DFT results

N on the C site (next to 4 Nb and 2 Ta) in Ta2NbC3 (#139) (substitution level 1/15) was studied in DFT-PBE, where its unit-cell parameter a equals 3.165 Å, its c-axis length equals 13.44 Å, its average distance from the dopant site to its 6 nearest neighbors equals 2.279 Å and its relative change in mean atomic volume equals -0.217 %. VNiSi (#216) was studied in DFT-PBEsol, where its unit-cell parameter a equals 5.421 Å, its density equals 5.742 g/cm3, its ⟨dNN⟩ equals 2.347 Å and its minimum interatomic distance equals 2.347 Å. Within DFT-PBE, ScGa2AlO6 (#146) is found to have a unit-cell parameter a of 5.089 Å and a c-axis length of 13.58 Å. Zr2AlN MAX phase was studied in DFT-PBEsol, where its unit-cell parameter a equals 3.223 Å and its c-axis length equals 14.31 Å. Within DFT-PBEsol, P on the Se site in HfZrCSe (#160) (biaxial ε∥ = -2.4% on (0001), 25% P) is found to have a unit-cell parameter a of 3.352 Å, a c-axis length of 18.78 Å, an average distance from the dopant site to its 6 nearest neighbors of 2.700 Å and a relative change in mean atomic volume of -1.324 %. Within DFT-PBEsol, Bi on the Sn site (site 4 of 5) in Sn5Ge11 (#156) (20% Bi-doped) is found to have a unit-cell parameter a of 4.211 Å, a c-axis length of 28.11 Å, an average distance from the dopant site to its 4 nearest neighbors of 2.773 Å and a relative change in mean atomic volume of 2.294 %. Within rev-vdW-DF2, Sb on the Te site in TaMoSe3Te (#156) (substitution level 1/4) is found to have a unit-cell parameter a of 3.380 Å, a c-axis length of 13.45 Å, an average distance from the dopant site to its 3 nearest neighbors of 2.953 Å and a relative change in mean atomic volume of -1.346 %. Li on the Zn site in ScZnAlO4 (#160) (ε_biaxial = -3%, strain plane (0001) in the ordered-cell basis, doping level 1/4) was studied in DFT-PBEsol, where its unit-cell parameter a equals 3.118 Å, its c-axis length equals 25.75 Å, its average distance from the dopant site to its 4 nearest neighbors equals 1.948 Å and its relative change in mean atomic volume equals -0.450 %.